Calculated properties

Formula & Symmetry & System & Functional & Remark & Result \\
\hline
tetragonal Ni3GeSe4(100) & I-42m & 13.4 Å thick film & DFT (r2SCAN) & - & work function Φ 4.9 eV \\
tetragonal InCuAg2Se4(100) & I-42m & 7.1 Å thick film & PET-OMAD-S (machine-learned potential) & - & surface formation energy 0.3 J m-2 \\
rhombohedral ordered AlAs0.6Sb0.4 & R3m & - & PET-MAD-S 1.6 (machine-learned potential) & - & Hill shear modulus 33.59 GPa; Young's modulus E in the Hill approximation 84.80 GPa; single-crystal elastic constant C11 107.6 GPa; single-crystal elastic constant C12 36.65 GPa; single-crystal elastic constant C13 30.80 GPa; single-crystal elastic constant C33 123.4 GPa \\
Co2CuSn4 & R-3m & (10-11) surface, 3.5 Å film & r2SCAN+rVV10 & - & surface formation energy 1.1 J m-2 \\
Cu2ZnSiS4 & Pmn21 & Ni substituting for Cu, 1 in 8 & r2SCAN+rVV10 & - & net spin magnetisation per cell 1 μB; largest atomic spin magnetic moment 0.842 μB \\
chalcopyrite ZnSiAs2 & I-42d & In_Si center, 1 in every 8 substituted & DFT (r2SCAN) & - & cell length a 5.611 Å; lattice parameter c 11.13 Å; average of the 4 shortest interatomic distances from the doping site 2.589 Å; atomic volume change ΔΩ/Ω0 1.972 % \\
tetragonal PtCoFe(100) & I4mm & 4.0 Å thick film & HSE12s & - & work function Φ 4.3 eV \\
Sc3TeSe & P21/m & (010) surface, 7.8 Å film & DFT (LDA) & - & work function Φ 3.1 eV \\
cubic ordered Mg0.5Zn0.5Ag(110) & Fm-3m & 11.3 Å thick film & WC & doubtful: it includes the strain energy of another functional's geometry & surface formation energy 1.0 J m-2 \\
τ-MnAl & P4/mmm & Ir substituting for Mn, 1 in 16 & MS-PBEl & doubtful: it includes the strain energy of another functional's geometry & energy of substitution -1.1 eV \\
monoclinic VSc2C2(010) & C2/c & 4.8 Å thick film & hybrid DFT (HSE06) & - & work function Φ 3.1 eV \\
rhombohedral PbBaF6 & R-3m & - & PBEsol+D3(BJ) & doubtful & calculated maximum bandgap in the neighbourhood of the Fermi energy 3.707 eV \\
cubic GaScMg & F-43m & - & DFT (PBEsol) & - & volume per atom 22 A^3/atom \\
Ti5RhPd4 & P4/mmm & Hf substituting for Ti (site 3 of 3), 1 in 20 & DFT (r2SCAN) & - & density of states within about 0.4 eV of the Fermi energy 1.141 states/eV per atom \\
Cd2SnPbP4 & I-4 & - & MS1 & - & volume per atom 27 A^3/atom \\
tetragonal SnMg3Se4(100) & I-42m & 9.2 Å thick film & r2SCAN+D3(BJ) & - & surface formation energy 1.0 J m-2 \\
SiSn & P63mc & (11-20) surface, 4.2 Å film, hydrogen-capped & hybrid DFT (HSE06) & - & calculated electronic band gap 3.4 eV \\
orthorhombic Cu4Ni8Nb3Ta & Fmm2 & - & DFT (PBEsol) & - & formation energy from the elements -0.2 eV per atom \\
triclinic AuTeH & P-1 & I_Te center, 1 in every 12 substituted & PET-MAD-S 1.6 (machine-learned potential) & doubtful: it includes the strain energy of another functional's geometry & energy of substitution 0.2 eV \\
monoclinic AlAuS2(110) & P2/c & 12.6 Å thick film & HISS & - & calculated smallest direct gap 2.193 eV \\
monoclinic Au2ZnF8 & P21/c & Mg_Zn center, 1 in every 4 substituted & hybrid DFT (HSE06) & - & calculated maximum bandgap in the neighbourhood of the Fermi energy 3.968 eV; calculated ε(lowest unoccupied) − ε(highest occupied) 3.968 eV \\
orthorhombic GeO & Imm2 & freestanding sheet, 1-layer-thick film & rVV10 & - & VBM depth below vacuum 5.9 eV \\
VZnHgGa & Pmmm & - & DFT (LDA) & - & density of states within about 0.4 eV of the Fermi energy 0.676 states/eV per atom \\
trigonal Cu2Ni & P-3m1 & neutral V_Ni center, 27-atom simulation cell & r2SCAN+rVV10 & doubtful & net spin magnetisation per cell 3.957 μB \\